First-principles data

compound  space group  functional  atomic volume [Å³/atom]
CuZnGe₂O₆  C2/c  r2SCAN+U  11.3